perturbation theory (r2SCAN) predicts that Rb$_{2}$SiS$_{3}$ [C2/m, #12] has an electronic dielectric constant supplied to AMSET of 3.2.
full matrix elements in PBEsol, on HSE06's bands gives CdRh2O4 [Fd-3m] a mobility of electrons from a full-matrix-element calculation of 110 cm² V⁻¹ s⁻¹.
r2SCAN+rVV10 predicts that Ag$_{2}$GaBSe$_{4}$ [I-4, #82] has a crystallographic density D$_{x}$ of 5.88 g/cm^3, a formation energy with respect to competing phases of 24 meV atom⁻¹ and a cohesion energy of 3.63 eV/atom.
r2SCAN meta-GGA gives CaZnSn [P63mc] a G-modulus of 41 GPa and a modulus of elasticity of 98 GPa.